Calculated properties

r2SCAN on r2SCAN+rVV10 geometries gives a C atom (in C2H6N; bonded to 3 H and N; one of 2 alike) of reacted Zr(NMe2)4 (split into C6H18FN3Zr (with F from the slab, with no bond to the surface) and C2H6N (on Si)) on β-Si$_{3}$N$_{4}$(0001) slab with 6.0 F and 6.0 NH per nm² on its surface (adsorbed at a surface density of 0.67 × 10¹⁴ per cm²) (remark: other products may be lower) a net Bader charge of the carbon atom in the ground state of 0.42 e, a Q$_{Bader}$ of C (final state, incl. core-hole charge) of -0.75 e, a gain in QTAIM electron population of the adsorbate due to the core hole (exaggerates the charge transfer) of 0.12 and a range (max − min) of C 1s shifts over like atoms in the initial-state approximation of 0.28 eV.
rev-vdW-DF2//r2SCAN+rVV10 gives the etch step Cl(g) → Cl (on its neighbour Si), with the surface's C-Si (the named bond) parted (the first reaction of Cl• near the C-Si dimer bond of (*Si)2(*SiCl)CCl; C in place of the reacting Si atom) on Si(100)-(2×1) passivated with one Cl per dimer atom (two per dimer) (1.18 nm² surface cell) (remark: r2SCAN+rVV10 missed its lab check on barriers; another bond may react more easily; semilocal DFT tends to lower or remove radicals' barriers; the etchant has already bound at the start; the saddle may be that of another motion; without the halogen atom's spin-orbit coupling) a transition state energy with respect to the separated reactants of -0.41 eV.
r²SCAN gives a substitutional vanadium impurity at the Ge site in tetragonal germanium oxide (lowest-energy configuration for each charge state) (remark: not checked against measurements) a ΔV$_{rel}$ (q = +1, E$_{F}$ = E$_{V}$) of 1.3 Å3, a relaxation volume for q = +1, E$_{F}$ at the CBM of 9.5 Å3, a slope of defect formation energy vs. (001) biaxial tensile strain, charge state +1, Fermi level at VBM of -41 meV/% and a dE_f/dε (uniaxial stress ∥ [100], tensile ε > 0, q = +1, E$_{F}$ = E$_{VBM}$) of -11 meV/%.
r2SCAN ΔSCF on HSE06 geometries gives an O atom (bonded to 2 Al at 1.76 to 1.78 Å and 1 Ga at 2.22 Å; 4.6 Å from the defect's centre; 1.0 Å into the amorphous Al2O3 from the interface) at an O vacancy (charge 0; 0.8 Å into the β-Ga2O3 from the interface) in a stack of amorphous Al2O3 on β-Ga2O3(-201) (remark: atoms' shifts narrowly missed their lab check; one small model of the interface; the glass has partly ordered) an O 1s CLS vs. the same atom with the defect absent of 0.01 eV.
r2SCAN+rVV10 predicts that layered hexagonal AlN, held flat, with Si substituted on 6.25% of cation sites and 2.08% of cation sites left vacant for charge compensation (epitaxially strained to the (0001) plane of the wurtzite phase at 0% biaxial strain, single Al$_{44}$Si$_{3}$N$_{48}$ SQS) has a V/N$_{cation}$ of 18.34 Å3, a lattice parameter ratio c/a of 1.429 and a mean biaxial stress (tension positive) of -31.3 GPa.
HSEsol predicts that a nearest-neighbor F$_\text{O}$–Y$_\text{Hf}$ pair in baddeleyite-type hafnium dioxide (lowest-energy configuration for each charge state) (remark: the supercell may bias an open shell's anisotropy; not checked against measurements) has a slope of defect formation energy vs. (001) biaxial tensile strain, charge state -1, Fermi level at VBM of -143 meV/% and a dE_f/dε (uniaxial stress ∥ [100], tensile ε > 0, q = -1, E$_{F}$ = E$_{VBM}$) of -119 meV/%.
r2SCAN molecular dynamics predicts that the recoil ejection of Cl from the surface of Si$_{0.5}$Ge$_{0.5}$(100)-(2×1) with one H per dimer atom and 4.9 Cl per nm² substituted for H (1.22 nm² slab at 0 K, outermost Cl with 1 bond to substrate Ge, launched at 3.997 eV along the outward normal, single run) has a spin moment inside the atomic spheres of the chlorine at 13.2 fs of 0.00 Bohr magnetons, a spin moment inside the atomic spheres of the chlorine at 26.4 fs of 0.00 Bohr magnetons, a spin moment inside the atomic spheres of the chlorine at 41.8 fs of 0.00 Bohr magnetons, a spin moment inside the atomic spheres of the chlorine at 63.8 fs of 0.41 Bohr magnetons and a spin moment inside the atomic spheres of the chlorine at 90.2 fs of 0.48 Bohr magnetons.
HSE predicts that V_O near the SiO$_{2}$/4H-SiC(1$\bar{1}$00) interface (d = 1.3 Å from interface 1 into a-SiO$_{2}$, local coordination 2 × Si) (remark: one site in one model; its rebonding leaves an atom further out short of a bond) has a net magnetic moment (spin only) in charge state +2 of 0.00 Bohr magnetons and a shortest Si···Si separation across the vacancy, charge state +2 of 4.03 Å.
r2SCAN molecular dynamics predicts that the recoil ejection of AlF from the surface of rearranged form of amorphous Al2O3 with F, then modified (O replaced by 2 F: 5.4 per nm²) (single trajectory, E$_{recoil}$ = 13.33 eV, AlF with its bridging ligands kicked collectively along the outward normal, 1 Al–O + 3 Al–F + 1 F–Al bonds to the surface, Al depth 2.14 Å below the top atom, cell area 1.11 nm², 0 K) (remark: a learned potential made the glass) has a ΔE$_{pot}$(t = 91.34 fs) of 7.76 eV, a ΔE$_{pot}$(t = 117.52 fs) of 7.13 eV and a ΔE$_{pot}$(t = 278.93 fs) of 8.67 eV.
rev-vdW-DF2 predicts that SiCl adsorbed on Ru/Si-terminated CsCl-type RuSi(110) precovered with 6.2 P per nm² (0.97 nm² cell) has a Bader net charge Q$_{ads}$ of 0.42 e, a ΔΦ (after minus before adsorption) of -0.07 eV and a highest harmonic vibrational frequency of the adsorbate of 578 cm-1.
HISS predicts that V_O near the Al$_{2}$O$_{3}$/4H-SiC(0001) interface (5.4 Å into the amorphous Al2O3 from interface 1, the Si face, (0001), of 4H-SiC against Al2O3, total charge +1, reaction: H in the O vacancy → the vacancy + H on a nearby anion) (remark: one path at one site in one model; not checked against measurements) has an E$_{a}$,fwd of 2.54 eV.
rev-vdW-DF2 on r2SCAN+rVV10 geometries gives the reaction Si-O + NH3 → Si-NH2 + H-O of one molecule with one Si-O bond in amorphous-phase La$_{2}$Si$_{2}$O$_{7}$ (at one 1.63 Å bond between the attacked Si (bonded to 4 O) and the leaving O (bonded to 1 Si and 2 La, at 100° and 130° to the bond), selected for its low transition state) (remark: barely checked against measurements; a learned potential made the glass; other bonds change too; probably about 0.2 eV too low, to judge by coupled cluster on molecules; the search is unsure in glasses with a metal; the highest of 3 saddles; includes a lasting rearrangement of the glass) a relative TS energy ΔE$_{TS}$ (w.r.t. the gas-phase reactant and guest-free glass) of 0.50 eV.
PBEsol on HSE06 geometries gives W$_\text{Al}$ in AlN (aluminum nitride) (charge -1, spin 2, about Cs symmetry, nucleus: Al with 4 N at 1.83 to 1.90 Å, 3.32 Å from the atom with the most spin, mean of 2 alike) (remark: sensitive to the k-mesh; the isotropic part lacks core polarization) an isotropic component of the aluminum-27 hyperfine interaction of 11.9 MHz and an axial part b of the aluminum-27 hyperfine interaction (A∥ = A$_{iso}$ + 2b) of 0.51 MHz.
RPBE//rev-vdW-DF2 gives CH$_{3}$CH$_{2}$I on the Rh(111) surface at a hexafluoroacetylacetonate precoverage of 1.3 nm⁻² (1.57 nm² cell, hfac: hexafluoroacetylacetonate) (remark: the same calculation in rev-vdW-DF2 missed its lab check on clean surfaces; the clean surface's cell may differ in width) a weakening of adsorption relative to the clean surface (positive if weaker) of -0.07 eV.
HSE06 on r2SCAN geometries gives an O atom (bonded to 1 In and 3 Zn; 3.92 Å from the defect) at interstitial H (charge -1; as a hydroxyl; nearest metals Zn at 2.5 Å, Zn at 2.7 Å, In at 2.8 Å, In at 2.8 Å and In at 2.9 Å) in amorphous In-Zn mixed oxide with a molar In-to-Zn ratio of 5:1 (remark: such values missed their lab check; a learned potential made the glass; it may ionize in a larger cell; metals trap two of the electrons, and in HSE06 such forms are almost never as stable as charge +1) a ¹⁷O C_Q of 2.83 MHz.
harmonic transition-state theory on rev-vdW-DF2 gives MoO$_{2}$* → MoO* + O* on Si-terminated Mo$_{3}$Si(110) with 14.8 Si/nm² preadsorbed (surface cell area 1.35 nm²) (remark: this method missed its lab check on clean surfaces' barriers; the surface itself rearranges; a ligand has nearly left the adsorbed molecule; the layer has a lower arrangement that the search missed; the saddle has no imaginary mode on a rigid slab; a lower path, on which other bonds change too, may exist; the barrier may be too low, as DFT didn't follow the whole path) a log10 of the forward rate constant in s⁻¹ at 200 °C of 8.5, a log10 of the forward rate constant in s⁻¹ at 300 °C of 9.2 and a log10 of the forward rate constant in s⁻¹ at 400 °C of 9.7.
LAK on r2SCAN geometries predicts that an In atom (bonded to 6 O; 2.68 Å from the defect) at interstitial H (charge -1; as a hydroxyl; nearest metals In at 2.5 Å, In at 2.7 Å, In at 2.7 Å, In at 2.7 Å and In at 2.8 Å) in amorphous In-Ga mixed oxide with a molar In-to-Ga ratio of 2:1 (remark: such values missed their lab check, which had only other elements; a learned potential made the glass; metals trap two of the electrons, and in HSE06 such forms are almost never as stable as charge +1; includes a lasting rearrangement of the glass) has a C_Q(¹¹⁵In) of 196 MHz.
LDA on rescaled PBEsol geometries gives the (553) face of cubic Pt (platinum) in Fm$\bar{3}$m (vicinal to (111), no surface reconstruction) (remark: not checked against measurements) a work function of 5.85 eV. As measured, Pt (fcc, Fm-3m) has a work function of 5.6 eV.
r²SCAN gives Mg-doped Si$_{3}$Ge (P-4m2, 2.08% of Si sites substituted, 7.5×10²⁰ cm⁻³) (long-range-ordered alloy, q = 0 dopant with periodic images, nearest neighbors 2 Si and 2 Ge, r2SCAN lattice of the undoped host, site point group mm2, no SOC) (remark: not checked against measurements; its carriers are neither clearly free nor bound) an E$_{C}$ at 0.33 of ΓZ minus E$_{CBM}$ (undoped host) of 0.189 eV and a shift on doping of the conduction valley located 0.33 of the way from Γ to Z relative to the conduction band minimum of 0.012 eV.
HSE06 on r2SCAN+rVV10 geometries gives polar orthorhombic (Pca21) HfO$_{2}$ with Ca on 6.25% of the cation sites and compensating vacancies on 3.12% of the O sites (coherent with the (001) plane of the polar phase at 0% biaxial strain, in its own most stable orientation, one SQS supercell (Hf$_{30}$Ca$_{2}$O$_{62}$)) (remark: not checked against measurements) a ΔE vs. polar Pca21 film of 0.0 meV per formula unit.
r2SCAN on HSE06 geometries gives a nearest-neighbor Ge$_\text{Y}$–O$_\text{i}$ pair in cubic yttrium(III) oxide (charge 0, spin 1/2, on the Y site with 6 O at a mean 2.28 Å, about C1 symmetry, nucleus: O with 1 Ge at 1.75 Å and 3 Y at 2.43 to 3.03 Å, 2.19 Å from the atom with the most spin) (remark: this charge is never the stable one) a ¹⁷O nuclear quadrupole coupling e²Qq/h of -6.55 MHz and a Voronoi spin population of the atom of 0.153 electrons.
r2SCAN+rVV10 on rev-vdW-DF2 geometries predicts that an ordered monolayer of the amine C18H39N (R-NH2 → RNH2*, R = octadecyl) on clean iridium (111) surface (grafting density 4.49 molecules/nm², 2 per simulation cell) (remark: not checked against measurements; a thicker slab probably binds a little more strongly) has a grafting energy per molecule from the vapour onto the ungrafted surface (favourable when negative) of -2.68 eV.
r2SCAN with HSE06 band edges + a hydrogenic model with r2SCAN's band mass gives Mg$_\text{Al}$ in cubic Ga$_{7}$AlAs$_{8}$ in F$\bar{4}$3m (ordered alloy, under the most favorable growth conditions for the defect, Δμ_Mg = -1.28 eV and Δμ_Al = -1.19 eV relative to the elemental phases) (remark: not checked against measurements) a formation energy (charge 0, Fermi level at VBM) of 1.12 eV.
HSE06 + one-dimensional multiphonon theory predicts that Ga$_\text{Mg}$ in MgO (magnesia) (μ$_{tot}$(q = 0) = 1 μB, μ$_{tot}$(q = -1) = 0 μB) (remark: one charge is never the lowest (negative U); near or past the s-wave limit, so it only shows fast capture; such values missed their lab check badly, and real capture can be far faster) has an electron trapping cross-section at room temperature, direct multiphonon mechanism, trap charge 0 before capture of 1.6e-13 cm², an electron trapping cross-section at 150 K, direct multiphonon mechanism, trap charge 0 before capture of 2.4e-13 cm², an electron trapping cross-section at 450 K, direct multiphonon mechanism, trap charge 0 before capture of 1.2e-13 cm², a C$_{n}$ (300 K, direct multiphonon capture, defect charge q = 0 before capture) of 3.1e-06 cm³/s and an E$_{a}$ of the electron capture cross section around 300 K, defect initially in charge state 0 of -0.02 eV.